Simulation summary

formula & system & method & remark & nickel 2p3/2 core-electron binding energy shift (ΔCEBE) from the same level in the substrate [eV] \\
\hline
clean (010) face of orthorhombic NiSi (Pnma, shortest axis b) & surface Ni atom (bonded to 4 Si, and to C of the adsorbate; 0.1 Å above the adsorbate-free surface's top heavy atom) beside reacted hexafluorobutadiene (split into C4F5 (on Ni and Si) and F (on Si)), 0.89 nm⁻² coverage & PBEsol ΔSCF on r2SCAN+rVV10 geometries & its lab check passed, but had no case like this; the thin slab distorts; the surface is metastable, as it has a lower form; other products may be lower & -0.46 \\